Computed values

amorphous mixed oxide of indium, gallium and zinc in the atomic proportions 1:3:2, O atom (bonded to 3 In and 1 Ga; 3.92 Å from the defect) at an O vacancy (charge 0; the missing O was bonded to 1 In and 3 Ga; nearest metals Ga at 1.4 Å, Ga at 1.5 Å, Ga at 2.4 Å, In at 2.4 Å and Ga at 3.2 Å) by LAK on r2SCAN geometries (remark: such values missed their lab check; a learned potential made the glass) => quadrupole coupling C_Q of ¹⁷O 2.64 MHz
In-Ga-O in the amorphous phase (In:Ga at. ratio 1:1), O atom (bonded to 1 In and 2 Ga at 1.82 to 2.18 Å), defect-free, quenched sample 3 by HSE06 on r2SCAN geometries (remark: such values missed their lab check; a learned potential made the glass) => quadrupole coupling C_Q of ¹⁷O 4.87 MHz
amorphous mixed oxide of indium, gallium and zinc in the atomic proportions 1:1:2, O atom (bonded to 1 Ga and 2 Zn; 2.73 Å from the defect) at interstitial H (charge -1; as a hydroxyl; nearest metals Zn at 2.3 Å, Zn at 2.4 Å, In at 2.5 Å, Zn at 2.8 Å and Zn at 3.1 Å) by LAK on r2SCAN geometries (remark: such values missed their lab check; a learned potential made the glass; metals trap two of the electrons, and in HSE06 such forms are almost never as stable as charge +1) => quadrupole coupling C_Q of ¹⁷O -3.92 MHz
In-Ga-O in the amorphous phase (In:Ga at. ratio 3:1), O atom (neighbours In at 2.04 Å (which has 4 O), In at 2.07 Å (5 O), In at 2.07 Å (5 O); 2.55 Å from the defect) at an O vacancy holding one H (charge +1; as H on metal; the missing O was bonded to 2 In and 1 Ga; nearest metals Ga at 1.8 Å, In at 2.6 Å, In at 2.6 Å, Ga at 2.9 Å and In at 3.6 Å) by HSE06 on r2SCAN geometries (remark: such values missed their lab check; a learned potential made the glass) => quadrupole coupling C_Q of ¹⁷O 7.08 MHz, field-gradient asymmetry η 0.41
amorphous mixed oxide of indium, gallium and zinc in the atomic proportions 3:1:2, O atom (bonded to 3 In; 3.34 Å from the defect) at an O vacancy holding two H (charge +2; as one H on metal and a hydroxyl; the missing O was bonded to 2 In, 1 Ga and 1 Zn; nearest metals In at 2.0 Å, In at 2.2 Å, Ga at 2.2 Å, Zn at 2.9 Å and Ga at 3.4 Å) by HSE06 on r2SCAN geometries (remark: such values missed their lab check; a learned potential made the glass) => quadrupole coupling C_Q of ¹⁷O 5.84 MHz
amorphous mixed oxide of indium, gallium and zinc in the atomic proportions 4:2:3, O atom (bonded to 2 In and 1 Ga; 3.41 Å from the defect) at an O vacancy holding one H (charge +1; as H on metal; the missing O was bonded to 2 In and 1 Ga; nearest metals Ga at 1.6 Å, In at 2.1 Å, In at 2.9 Å, In at 3.1 Å and Ga at 3.2 Å) by LAK on r2SCAN geometries (remark: such values missed their lab check; a learned potential made the glass) => quadrupole coupling C_Q of ¹⁷O 5.29 MHz
amorphous mixed oxide of indium, gallium and zinc in the atomic proportions 3:2:1, O atom (neighbours Ga at 1.91 Å (which has 4 O), In at 2.10 Å (6 O), In at 2.11 Å (5 O); 2.44 Å from the defect) at an O vacancy holding one H (charge -1; as H on metal; the missing O was bonded to 2 In and 2 Ga; nearest metals Ga at 2.0 Å, In at 2.1 Å, In at 2.2 Å, Ga at 2.2 Å and In at 3.5 Å) by r2SCAN meta-GGA (remark: such values missed their lab check; a learned potential made the glass; metals trap two of the electrons, and in HSE06 such forms are almost never as stable as charge +1) => quadrupole coupling C_Q of ¹⁷O 2.60 MHz, field-gradient asymmetry η 0.87
amorphous mixed oxide of indium, gallium and zinc in the atomic proportions 2:1:2, O atom (bonded to 1 In, 1 Ga and 2 Zn; 3.71 Å from the defect) at an O vacancy holding two H (charge +2; as one H on metal and a hydroxyl; the missing O was bonded to 2 In and 2 Zn; nearest metals In at 2.2 Å, In at 2.6 Å, Zn at 2.7 Å, Zn at 3.0 Å and In at 3.8 Å) by HSE06 on r2SCAN geometries (remark: such values missed their lab check; a learned potential made the glass; the structure isn't a minimum in HSE06) => quadrupole coupling C_Q of ¹⁷O -3.81 MHz
glassy In₂O₃, O atom (neighbours In at 2.15 Å (which has 5 O), In at 2.16 Å (4 O), In at 2.23 Å (5 O), In at 2.30 Å (7 O); 2.69 Å from the defect) at an O vacancy holding two H (charge 0; as two H on metals; the missing O was bonded to 4 In; nearest metals In at 2.1 Å, In at 2.4 Å, In at 2.7 Å, In at 2.8 Å and In at 3.5 Å) by HSE06 on r2SCAN geometries (remark: such values missed their lab check; a learned potential made the glass; includes a lasting rearrangement of the glass) => quadrupole coupling C_Q of ¹⁷O -2.82 MHz, field-gradient asymmetry η 0.74
Ga-Zn-O in the amorphous phase (Ga:Zn at. ratio 1:5), O atom (bonded to 4 Zn at 1.95 to 2.02 Å) (the lower in coupling of 2 such), defect-free, quenched sample 1 by r2SCAN meta-GGA (remark: such values missed their lab check; a learned potential made the glass) => quadrupole coupling C_Q of ¹⁷O 0.87 MHz, field-gradient asymmetry η 0.80
amorphous mixed oxide of indium, gallium and zinc in the atomic proportions 3:1:1, O atom (bonded to 2 In and 1 Ga; 2.99 Å from the defect) at an O vacancy (charge +2; the missing O was bonded to 2 In and 2 Zn; nearest metals In at 2.2 Å, In at 2.3 Å, Zn at 2.4 Å, Zn at 2.8 Å and Zn at 3.0 Å) by HSE06 on r2SCAN geometries (remark: such values missed their lab check; a learned potential made the glass) => quadrupole coupling C_Q of ¹⁷O 2.83 MHz
In-Ga-O in the amorphous phase (In:Ga at. ratio 2:1), O atom (bonded to 2 In and 1 Ga at 1.81 to 2.18 Å), defect-free, quenched sample 1 by r2SCAN meta-GGA (remark: such values missed their lab check; a learned potential made the glass) => quadrupole coupling C_Q of ¹⁷O 4.95 MHz, field-gradient asymmetry η 0.42